Calculations on Ge substituting for C (next to 1 Si and 3 Ti) in Ti2SiMoC4 in P3m1 (1 in 16) with SG4 yield a substitution energy of 2.35 eV.

With N12, we obtain for the WMo(100) surface in P4/nmm (d_slab = 6.7 Å) an electron work function of 4.49 eV.

Calculations on HfCu2Al in P63/mmc with DFT (PBEsol) (remark: without LO-TO splitting) yield a maximum zone-center phonon frequency (no LO-TO splitting) of 335 cm^-1.

Calculations on the Ba3Ga2(110) surface in C2/c (d_slab = 18.4 Å) with rev-vdW-DF2 yield a density of electronic states g(E) within roughly 0.2 eV on either side of the Fermi level of 0.772 states/eV per atom.

Calculations on a sheet of BeTlSbCl6 in P3 (thickness of 2 layers) with r²SCAN+rVV10 yield a ⟨d_NN⟩ of 2.257 Å, an out-of-plane distance between the outermost atoms of 11.29 Å and a mean interlayer spacing ⟨d⟩ of 6.743 Å.

Calculations on the V3W3Ge2(10-10) surface in R32 (d_slab = 5.9 Å) with r2SCAN meta-GGA yield a density of electronic states g(E) within roughly 0.2 eV on either side of the Fermi level of 0.886 states/eV per atom.

Calculations on a copper atom occupying a nickel lattice site (Cu_{Ni}) in hexagonal nickel nitride (1 out of 18) with PET-OMat-S (machine-learned potential) yield a substitution energy of 0.48 eV.

Calculations on the InAlPAs(100) surface in Pmn21 (d_slab = 10.2 Å) with WC (remark: doubtful: it includes the strain energy of another functional's geometry) yield a surface formation energy of 0.74 J/m².

Calculations on a neutral iron antisite on the niobium site (Fe_{Nb}) in NbFeNiGa in I-4m2 (supercell size: 32 atoms) with DFT (PBEsol) yield a density of electronic states g(E) within roughly 0.4 eV on either side of the Fermi level of 0.705 states/eV per atom, a spin polarization near the Fermi level of -0.66 %, a net magnetic moment of the simulation cell (spin only) of 3.168 Bohr magnetons and a largest on-site spin moment of 2.453 Bohr magnetons.

Calculations on a vanadium atom occupying a tellurium lattice site in double perovskite NaMgLaTeO6 (1 out of 4) with r2SCAN meta-GGA yield a cell length a of 5.534 Å, a lattice parameter b of 5.504 Å, a c-axis length of 7.848 Å, an average nearest-neighbor distance at the 6-coordinate dopant site of 1.915 Å and a volumetric strain based on volume per atom of -0.977 %.

Calculations on half-Heusler TiPdGe with HSE06 hybrid DFT yield a theoretical largest spacing between adjacent energy levels near the Fermi level of 0.974 eV and a theoretical highest occupied to lowest unoccupied eigenvalue gap of 0.974 eV.

With r2SCAN meta-GGA, we obtain for the Mn3Co(0001) surface in P63/mmc (d_slab = 7.8 Å) a ⟨d_NN⟩ of 2.300 Å, a vertical distance between the film's topmost and bottommost nuclei of 5.877 Å and a smallest interatomic separation of 2.271 Å.

Calculations on the Ta2RuPt(001) surface in C2/m (d_slab = 9.7 Å) with AM05 (remark: doubtful: it includes the strain energy of another functional's geometry) yield a surface formation energy of 2.65 J/m².

Calculations on the neutral cobalt vacancy (V_{Co}) in RuCoGaSi in F-43m (supercell size: 32 atoms, reference: pure elements) with HSE06 hybrid DFT (remark: doubtful: it includes the strain energy of another functional's geometry) yield a formation enthalpy of 0.38 eV.

Calculations on Cd3HgTe4 in P3m1 with HSE06 hybrid DFT yield a cell length a of 4.637 Å, a c-axis length of 15.20 Å, a calculated density of 6.151 g cm⁻³, a ⟨d_NN⟩ of 2.841 Å and a smallest interatomic separation of 2.840 Å.

With r2SCAN meta-GGA, we obtain for a selenium atom occupying an oxygen lattice site (Se_{O}) in infinite-layer barium cuprate (1 out of 16) a density of electronic states g(E) within roughly 0.4 eV on either side of the Fermi level of 0.260 states/eV per atom.

With DFT-LDA, we obtain for the neutral rhodium vacancy (V_{Rh}) in RhCuAl2 in Fm-3m (supercell size: 32 atoms) a density of electronic states g(E) within roughly 0.4 eV on either side of the Fermi level of 0.378 states/eV per atom.

With r2SCAN meta-GGA, we obtain for the FeCoZn(100) surface in I4mm (d_slab = 11.4 Å) a surface formation energy of 2.11 J/m².

Calculations on the (001) surface of CoPd2Ni5 in Immm (15.0 Å film) with r²SCAN+rVV10 yield an electron work function of 4.60 eV.

With SevenNet-l3i5 (machine-learned potential), we obtain for the (10-11) surface of LaV6Sn6 in P6/mmm (12.7 Å film) a surface formation energy of 1.22 J/m².

Calculations on Zr substituting for Sc in NaScP2S6 in Fdd2 (1 in 4) with RS-DDH yield a theoretical largest spacing between adjacent energy levels near the Fermi level of 2.203 eV, a theoretical highest occupied to lowest unoccupied eigenvalue gap of 1.955 eV, a net magnetic moment of the simulation cell (spin only) of 1 Bohr magnetons and a largest on-site spin moment of 0.536 Bohr magnetons.

With PBEsol+DMFT, we obtain for neutral interstitial boron (B_{i}) in D019 Co3Pt (supercell size: 24 atoms) a largest long-lived d-shell local moment in the paramagnetic state of 0.895 Bohr magnetons and a max. instantaneous d moment of 1.666 Bohr magnetons.

With HSE06+D3(BJ), we obtain for a lead atom occupying a hafnium lattice site (Pb_{Hf}) (13-fold site) in Hf3Te2 in I4/mmm (1 out of 15) a substitution energy of 2.15 eV.

With r²SCAN+SOC, we obtain for the Y6CSe5(010) surface in C2/m (d_slab = 17.8 Å) a density of electronic states g(E) within roughly 0.2 eV on either side of the Fermi level of 0.537 states/eV per atom.

Calculations on PbClBr in Pnma with HSE06 hybrid DFT yield a theoretical largest spacing between adjacent energy levels near the Fermi level of 4.364 eV and a theoretical highest occupied to lowest unoccupied eigenvalue gap of 4.364 eV.

Calculations on RuCoCu2 in P4/mmm with DFT (PBEsol) yield a bulk modulus B of 215 GPa.

Calculations on InGa3Al2N6 in Pmm2 with DFT (PBEsol) yield a theoretical largest spacing between adjacent energy levels near the Fermi level of 1.429 eV and a theoretical highest occupied to lowest unoccupied eigenvalue gap of 1.429 eV.

With PET-MAD-S 1.6 (machine-learned potential), we obtain for a zirconium atom occupying a calcium lattice site (Zr_{Ca}) in CaRuNiSi2 in I-4m2 (1 out of 5) a substitution energy of -0.12 eV.

Calculations on a titanium atom occupying a copper lattice site (Ti_{Cu}) in rhombohedral β-CuCNS (1 out of 16) with r2SCAN meta-GGA yield a substitution energy of 0.38 eV.

With r2SCAN meta-GGA, we obtain for TaNbW2Co8 in P3m1 a cell length a of 4.673 Å and a c-axis length of 7.634 Å.

Calculations on a vanadium atom occupying a platinum lattice site in L10 PtMn (1 out of 16) with r2SCAN meta-GGA yield a density of electronic states g(E) within roughly 0.4 eV on either side of the Fermi level of 0.444 states/eV per atom, a spin polarization near the Fermi level of 9.68 %, a net magnetic moment of the simulation cell (spin only) of 2.539 Bohr magnetons and a largest on-site spin moment of 3.766 Bohr magnetons.

Calculations on Sc4Zr2Al2SiC in I4/mmm with HSE06 hybrid DFT yield a theoretical band gap E_g of 0.00 eV.